Computed values

the transition state of the gas-phase reaction MoH2Cp2 + Si(OCH3)(OSiH3)3 → MoH(OSi(OSiH3)3)Cp2 + CH4, singlet path, step 2 of 2; second reactant: a molecular model of a methoxy group; surface modeled: silica / ωB97X-D3(BJ) / length of the Mo–H bond that is cleaved in the reaction 2.25 angstrom / Mayer bond order of the reaction's scissile Mo–H bond 0.11 / length of the C–O bond that is cleaved in the reaction 3.03 angstrom / Mayer bond order of the reaction's scissile C–O bond 0.00 / separation of the molybdenum and oxygen atoms between which the reaction forms a bond 3.12 angstrom / Mayer bond order of the new Mo–O bond made by the reaction 0.12
reactant complex of the gas-phase reaction MoH2Cp2 + Si(OH)3(Si(OH)3) → MoH(Si(OH)3)Cp2 + SiH(OH)3, singlet; second reactant: a molecular model of an oxygen vacancy, which is an Si-Si bond; surface modeled: silica / ωB97X-D3(BJ) / length of the Mo–H bond that is cleaved in the reaction 1.66 angstrom / Mayer bond order of the reaction's scissile Mo–H bond 0.80 / Si···Si separation for the bond broken by the reaction 2.33 angstrom / Mayer index for the Si–Si bond that undergoes scission 0.87 / separation of the molybdenum and silicon atoms between which the reaction forms a bond 4.43 angstrom / Mayer bond order of the new Mo–Si bond made by the reaction 0.00